PBEsol run on intermetallic Pd3AgZn(001) surface in C2/m, monoclinic, 14.1-Å-thick slab finished: density of states N(E) averaged over approximately EF ± 0.2 eV = 0.464 states/eV per atom
PBEsol+SOC run on GaN (gallium nitride), (110)-oriented slab, about 8 Å thick, with aluminum in place of the outermost gallium finished: density of states N(E) averaged over approximately EF ± 0.2 eV = 0.056 states/eV per atom
LDA run on intermetallic TiPtAu(110) surface in I4mm, tetragonal, 4.7-Å-thick slab finished: density of states N(E) averaged over approximately EF ± 0.2 eV = 0.802 states/eV per atom
MVS run on Mg3La4Ge (magnesium lanthanum germanide) in P4/mmm, tetragonal finished: density of states N(E) averaged over approximately EF ± 0.2 eV = 0.838 states/eV per atom
r2SCAN run on NbCuTe2 (niobium copper telluride) in P2_1/m, monoclinic finished: density of states N(E) averaged over approximately EF ± 0.2 eV = 0.314 states/eV per atom
PBEsol run on ordered Hf0.5Ti1.5Cu(110) surface in P4mm, tetragonal, 6.3-Å-thick slab finished: density of states N(E) averaged over approximately EF ± 0.2 eV = 1.549 states/eV per atom
HISS run on ordered Zr0.5Ti0.5AsTe(100) surface in Imm2, orthorhombic, 5.4-Å-thick slab finished: density of states N(E) averaged over approximately EF ± 0.2 eV = 0.299 states/eV per atom
r2SCAN run on V5GaGe2 (vanadium gallium germanide) in I4/mcm, tetragonal, (101) face, 6.4-Å-thick slab finished: density of states N(E) averaged over approximately EF ± 0.2 eV = 0.952 states/eV per atom
LDA run on TiMn2S6 (titanium manganese sulfide) in C2/m, monoclinic, atomically thin sheet, 1-layer finished: density of states N(E) averaged over approximately EF ± 0.2 eV = 0.345 states/eV per atom, spin polarization around the Fermi energy = -33.58 %, maximum spin magnetic moment on a single atom = 2.666 μ_B
GAM run on intermetallic BaPt2Zn4, (100)-oriented slab, ≈8-Å-thick layer with the outermost Zn substituted by Mg, indices in the ordered crystal's lattice basis finished: density of states N(E) averaged over approximately EF ± 0.2 eV = 0.400 states/eV per atom
r2SCAN run on Ti3GaO (titanium gallium oxide) in Cmcm, orthorhombic finished: density of states N(E) averaged over approximately EF ± 0.2 eV = 0.633 states/eV per atom
SOGGA run on Sc2Zr2N3 (scandium zirconium nitride) in C2/m, monoclinic, (001) face, 5.4-Å-thick slab finished: density of states N(E) averaged over approximately EF ± 0.2 eV = 0.871 states/eV per atom
HSE06 run on CrMnCoSi in F-43m, (110) surface, 4.0 Å film finished: density of states N(E) averaged over approximately EF ± 0.2 eV = 0.370 states/eV per atom, spin polarization around the Fermi energy = -11.42 %, maximum spin magnetic moment on a single atom = 3.999 μ_B
r2SCAN run on intermetallic SrAu2Sn2(100) surface in P4/nmm, tetragonal, 9.3-Å-thick slab (remark: doubtful) finished: density of states N(E) averaged over approximately EF ± 0.2 eV = 0.506 states/eV per atom
r²SCAN+SOC run on intermetallic Zr2Rh2Ag(100) surface in P4/mbm, tetragonal, 3.7-Å-thick slab (remark: doubtful) finished: density of states N(E) averaged over approximately EF ± 0.2 eV = 0.713 states/eV per atom
r²SCAN+SOC run on intermetallic NbMo6 in R-3, rhombohedral finished: density of states N(E) averaged over approximately EF ± 0.2 eV = 0.494 states/eV per atom
LDA run on intermetallic Ru2PtGa3, (010)-oriented slab, thickness ≈ 13 Å, indexed as {110} in the underlying cubic cell, Fe substituted for the outermost Ru (remark: doubtful) finished: density of states N(E) averaged over approximately EF ± 0.2 eV = 0.733 states/eV per atom
r2SCAN run on intermetallic PtCu2(001) surface in I4_1/amd, tetragonal, 11.1-Å-thick slab finished: density of states N(E) averaged over approximately EF ± 0.2 eV = 0.441 states/eV per atom
HSE06 run on Ca2LaN2 (calcium lanthanum nitride) in R-3m, rhombohedral finished: density of states N(E) averaged over approximately EF ± 0.2 eV = 0.132 states/eV per atom
HSE06 run on intermetallic Pt4AuCu(101) surface in P4/mmm, tetragonal, 10.7-Å-thick slab finished: density of states N(E) averaged over approximately EF ± 0.2 eV = 0.620 states/eV per atom
TM run on Ba2Mn3As2O2(100) surface in I4/mmm, tetragonal, 7.8-Å-thick slab (remark: not the ground state) finished: density of states N(E) averaged over approximately EF ± 0.2 eV = 0.522 states/eV per atom, spin polarization around the Fermi energy = -21.20 %, maximum spin magnetic moment on a single atom = 4.136 μ_B
PBEsol run on hcp silver finished: density of states N(E) averaged over approximately EF ± 0.2 eV = 0.288 states/eV per atom, mean Fermi speed = 12.99 10⁵ m/s
LDA run on intermetallic Ag2PdSn(11-20) surface in P-6m2, hexagonal, 9.0-Å-thick slab finished: density of states N(E) averaged over approximately EF ± 0.2 eV = 0.544 states/eV per atom
r2SCAN run on Ni2CuSb (nickel copper antimonide) in Fm-3m, cubic, (110) face, 4.2-Å-thick slab finished: density of states N(E) averaged over approximately EF ± 0.2 eV = 0.831 states/eV per atom